monoclinic Ag2S3Te (Cc), (010) surface plane, top layer S, then Ag and S / r2SCAN / shift of the outer S atoms toward the vacuum, relative to the slab midplane: -0.37 angstrom
Ca4AsNSe (I4mm), (110) surface, ending in half a plane of Ca over Ca2AsNSe / r2SCAN / shift of the outer Ca atoms toward the vacuum, relative to the slab midplane: -0.35 angstrom
Y-211 (BaCuO5Y2), (100) surface plane, top layer YO2, then BaO / r2SCAN / shift of the outer Y atoms toward the vacuum, relative to the slab midplane: -0.24 angstrom / shift of the outer O atoms toward the vacuum, relative to the slab midplane: -0.11 angstrom
rhombohedral N2SrZr (R-3m), (10-14) surface plane, top layer N, then SrZr / r2SCAN / shift of the outer N atoms toward the vacuum, relative to the slab midplane: -0.15 angstrom
Y2HfIr3 (P4/mmm), (110) surface, ending in Y2HfIr3 over Y2HfIr3 / r2SCAN / shift of the outer Ir atoms toward the vacuum, relative to the slab midplane: -0.18 angstrom / shift of the outer Y atoms toward the vacuum, relative to the slab midplane: 0.27 angstrom / shift of the outer Hf atoms toward the vacuum, relative to the slab midplane: -0.06 angstrom
orthorhombic AuCaMg4 (Pmma), (100) surface plane, top layer a half layer of Mg, then Mg and CaMgAu / r2SCAN / shift of the outer Mg atoms toward the vacuum, relative to the slab midplane: -0.12 angstrom
rhombohedral InNaO2 (R-3m), (0001) surface plane, top layer a half layer of Na, then O / r2SCAN / shift of the outer Na atoms toward the vacuum, relative to the slab midplane: -0.33 angstrom
orthorhombic Na2O8PTmW (Ibca), (011) surface plane, top layer Na, then Tm / r2SCAN / shift of the outer Na atoms toward the vacuum, relative to the slab midplane: -0.33 angstrom
monoclinic Lu5O12Ru2 (C2/m), (001) surface plane, top layer a half layer of Ru, then 2 O / r2SCAN / shift of the outer Ru atoms toward the vacuum, relative to the slab midplane: -0.79 angstrom
bromellite (BeO), (21-30) surface plane, top layer BeO, then BeO / r2SCAN / shift of the outer Be atoms toward the vacuum, relative to the slab midplane: -0.23 angstrom / shift of the outer O atoms toward the vacuum, relative to the slab midplane: -0.03 angstrom
orthorhombic Ba2S3Zn (Pnma), (100) surface plane, top layer Zn, then S / r2SCAN+rVV10 / shift of the outer Zn atoms toward the vacuum, relative to the slab midplane: -0.41 angstrom
Tutton salt Rb2Ni(SeO4)2·6H2O, (10-2) surface plane, top layer a half layer of H, then a half layer of H and H / r2SCAN+U / shift of the outer H atoms toward the vacuum, relative to the slab midplane: -0.98 angstrom
ScSbTe3 (Pnma), (001) surface, ending in Te over Sb / r2SCAN+rVV10 / shift of the outer Te atoms toward the vacuum, relative to the slab midplane: 0.06 angstrom
hexagonal CGeTaTi (P6_3mc), (10-10) surface plane, top layer Ge (out of TiTaGe), then TiTa (out of TiTaGe) and 2 C / r2SCAN / shift of the outer Ge atoms toward the vacuum, relative to the slab midplane: 0.00 angstrom
Sc2Mg2CuAu2Zn (P-4m2), (001) surface, ending in half a plane of AuZn over ScMg / r2SCAN / shift of the outer Au atoms toward the vacuum, relative to the slab midplane: -0.18 angstrom / shift of the outer Zn atoms toward the vacuum, relative to the slab midplane: 0.03 angstrom
tetragonal Er2Mg2Ru (I4/mmm), (103) surface plane, top layer Mg, then Er / r2SCAN / shift of the outer Mg atoms toward the vacuum, relative to the slab midplane: -0.05 angstrom
Na(H3PO4)(H2PO4) (P21/c), (10-2) surface, ending in H over H and O / r2SCAN / shift of the outer H atoms toward the vacuum, relative to the slab midplane: -0.63 angstrom
calcite-type GaBO3 (R-3c), (01-12) surface, ending in half a plane of BO over O / r2SCAN / shift of the outer B atoms toward the vacuum, relative to the slab midplane: -0.56 angstrom / shift of the outer O atoms toward the vacuum, relative to the slab midplane: -0.16 angstrom
orthorhombic Al5MoRu6 (Immm), (100) surface plane, top layer Al5MoRu6, then Al5MoRu6 / r2SCAN / shift of the outer Mo atoms toward the vacuum, relative to the slab midplane: -0.04 angstrom / shift of the outer Ru atoms toward the vacuum, relative to the slab midplane: -0.04 angstrom
trigonal BiGeO6Rh (P-31c), (10-12) surface plane, top layer 2 O, then 2 O and RhGe / r2SCAN / shift of the outer O atoms toward the vacuum, relative to the slab midplane: -0.10 angstrom
trigonal Cu2LaScSi2 (P-3m1), (0001) surface plane, top layer a half layer of La, then Si / r2SCAN / shift of the outer La atoms toward the vacuum, relative to the slab midplane: -0.29 angstrom
monoclinic As14Ba3 (P2_1/c), (010) surface plane, top layer a half layer of BaAs2, then As, As, As, Ba, As, 2 As, 2 As, As, Ba, As, As, As and BaAs2 / r2SCAN+rVV10 / shift of the outer Ba atoms toward the vacuum, relative to the slab midplane: -0.29 angstrom / shift of the outer As atoms toward the vacuum, relative to the slab midplane: -0.04 angstrom
orthorhombic CaO4Ru (Pbcn), (001) surface plane, top layer O, then O and CaRu / r2SCAN / shift of the outer O atoms toward the vacuum, relative to the slab midplane: -0.06 angstrom
rhombohedral Ga3MnNi4 (R-3m), (0001) surface plane, top layer a half layer of Ga, then Ni / r2SCAN / shift of the outer Ga atoms toward the vacuum, relative to the slab midplane: -0.08 angstrom
CsVF4 (P2/c), (010) surface, ending in Cs over Cs and 4 F / r2SCAN+U / shift of the outer Cs atoms toward the vacuum, relative to the slab midplane: -0.81 angstrom
trigonal Ag2BaMnO8V2 (P-3), (10-10) surface plane, top layer AgO (out of AgVO2), then VO (out of AgVO2) and O / r2SCAN+U / shift of the outer O atoms toward the vacuum, relative to the slab midplane: -0.03 angstrom / shift of the outer Ag atoms toward the vacuum, relative to the slab midplane: -0.33 angstrom
orthorhombic FeLaO3 (Pnma), (100) surface plane, top layer 2 O, then La / r2SCAN+U / shift of the outer O atoms toward the vacuum, relative to the slab midplane: -0.28 angstrom
monoclinic CaLa2O6Ti (P2_1/c), (10-1) surface plane, top layer O, then O and O / r2SCAN / shift of the outer O atoms toward the vacuum, relative to the slab midplane: -0.30 angstrom
monoclinic Ag2Ca6Sr (C2/m), (010) surface plane, top layer Ca (out of Ag2Ca6Sr), then SrCa5Ag2 (out of Ag2Ca6Sr) and Ag2Ca6Sr / r2SCAN / shift of the outer Ca atoms toward the vacuum, relative to the slab midplane: -0.37 angstrom
6H-SeZn (P6_3mc), (11-20) surface plane, top layer SeZn, then SeZn / r2SCAN / shift of the outer Zn atoms toward the vacuum, relative to the slab midplane: -0.49 angstrom / shift of the outer Se atoms toward the vacuum, relative to the slab midplane: 0.15 angstrom
Zr2CO (C2/c), (24-1) surface, ending in Zr2CO over Zr2CO / r2SCAN / shift of the outer O atoms toward the vacuum, relative to the slab midplane: 0.03 angstrom / shift of the outer C atoms toward the vacuum, relative to the slab midplane: 0.08 angstrom
monoclinic O5SeU (P2_1/m), (101) surface plane, top layer 2 O, then 2 O and O / r2SCAN+rVV10 / shift of the outer O atoms toward the vacuum, relative to the slab midplane: 0.18 angstrom